Calculated properties

[HISS] oxygen-vacancy–sulfur complex near the interface of an amorphous HfO2 film on amorphous InGaZn4O7, a-InGaZn4O7 side of interface 1, d = 0.6 Å (remark: one site in one model; not checked against measurements): dissociation energy for release of a free S atom, defect charge q = +1 in both initial and final states = 3.29 eV, dissociation energy for release of a free S atom, defect charge q = 0 in both initial and final states = 4.99 eV
[r2SCAN ΔSCF] alpha-Al2O3, Mo on the Al site, charge +3, atom: O with 1 Mo at 1.83 Å and 3 Al at 1.94 to 2.15 Å, 1.8 Å from the defect (remark: such values missed their lab check): O 1s BE shift vs. pristine crystal = 2.18 eV, initial-state O 1s binding-energy shift with respect to the pristine crystal = 3.36 eV, final-state term of the O 1s CLS (referenced to the defect-free bulk) = -1.18 eV